First-principles data

We ran PBEsol+DMFT on aluminum on the cobalt site in MgLa₂Co₂ (space group P4/mbm, No. 127) (1/12 substitution) and found that its largest persistent d-electron local moment in the paramagnet is 0.808 μ_B and its highest instantaneous on-site magnetic moment of the d electrons is 1.579 μ_B.

When Rh₈Al (110) (space group I4/mmm, No. 139) (5.7 Å slab) is calculated with HSE06, the density of electronic states g(E) within roughly 0.2 eV on either side of the Fermi level is 0.910 states/eV per atom.

We ran PBEsol+DMFT on bismuth on the tin site in stannite-type copper cobalt tin selenide (1/4 substitution) and found that its largest persistent d-electron local moment in the paramagnet is 2.828 μ_B and its highest instantaneous on-site magnetic moment of the d electrons is 2.880 μ_B.

When Ti₃Co₂Ga₃ (10-10) (space group P-62m, No. 189) (22.8 Å slab) is calculated with PBEsol, the electron work function is 4.1 eV.